First-principles data

- IGZO (space group P2/m, no. 10), interstitial N, Ga and Zn ordered in rows, charge +1, spin 1, about Cs symmetry, nucleus: In with 6 O at 2.10 to 2.31 Å, 2.95 Å from the atom with the most spin: PBEsol on HSE06 geometries (remark: this charge is never the stable one; the isotropic part lacks core polarization) ¹¹⁵In isotropic hyperfine constant 31.1 MHz, axial component of the ¹¹⁵In hyperfine tensor, (A∥ − a_iso)/2 4.35 MHz
- bixbyite indium(III) oxide (space group Ia-3, no. 206), Mn-on-In substitution, charge 0, spin 2, on the In site with 6 O at a mean 2.19 Å, about C2 symmetry, nucleus: In with 6 O at 2.13 to 2.25 Å, 3.31 Å from the atom with the most spin, mean of 2 alike: r2SCAN on HSE06 geometries (remark: the isotropic part lacks core polarization) ¹¹⁵In isotropic hyperfine constant 27.5 MHz, axial component of the ¹¹⁵In hyperfine tensor, (A∥ − a_iso)/2 1.03 MHz
- cubic indium(III) phosphide (space group F-43m, no. 216), P self-interstitial, charge +2, spin 1/2, about C3v symmetry, nucleus: In with 5 P at 2.50 to 2.91 Å, 2.91 Å from the atom with the most spin, mean of 3 alike: PBEsol on HSE06 geometries (remark: this charge is never the stable one; the isotropic part lacks core polarization) ¹¹⁵In isotropic hyperfine constant 89.5 MHz, axial component of the ¹¹⁵In hyperfine tensor, (A∥ − a_iso)/2 -0.52 MHz
- diamond cubic silicon (space group Fd-3m, no. 227), Si self-interstitial complexed with substitutional In, charge 0, spin 1/2, about Cs symmetry, nucleus: In with 5 Si at 2.44 to 2.79 Å, part of the defect, 2.52 Å from the atom with the most spin: r2SCAN on HSE06 geometries (remark: probably depends on the cell's size; the isotropic part lacks core polarization; in a test radical the isotropic part was over 25% off the all-electron value) ¹¹⁵In isotropic hyperfine constant 35.8 MHz, axial component of the ¹¹⁵In hyperfine tensor, (A∥ − a_iso)/2 15.0 MHz